When the reaction O-[C3H9Si]* + MoOF4 → O-MoOF3* + [C3H9Si]F at a full inhibitor layer of (dimethylamino)trimethylsilane (bound by SiMe3(NMe2) + H* → SiC3H9* + C2H7N; 2.7 per nm²) on amorphous Al2O3 with 7.2 OH per nm² (1.11 nm² cell) is calculated with r2SCAN+rVV10 (remark: an unconfirmed saddle; one patch of a glass that a learned potential made; the slab has a lower form), the length of the reacting Si–F bond in the transition-state structure is 1.88 Å, the length of the reacting Mo–O bond in the transition-state structure is 2.00 Å, the length of the reacting Si–O bond in the transition-state structure is 1.96 Å and the length of the reacting Mo–F bond in the transition-state structure is 2.06 Å.
When the reaction O-[C4H12NSi]* + MoOF4 → O-MoOF3* + [C4H12NSi]F at a full inhibitor layer of bis(dimethylamino)dimethylsilane (bound by SiMe2(NMe2)2 + H* → SiC4H12N* + C2H7N; 2.1 per nm²) on a-SiO2 with a surface OH coverage of 4.1 per nm² (1.45 nm² cell) is calculated with r2SCAN+rVV10 (remark: one patch of a glass that a learned potential made; the slab has a lower form), the length of the reacting Si–F bond in the transition-state structure is 2.02 Å, the length of the reacting Mo–O bond in the transition-state structure is 2.13 Å, the length of the reacting Si–O bond in the transition-state structure is 1.98 Å and the length of the reacting Mo–F bond in the transition-state structure is 2.01 Å.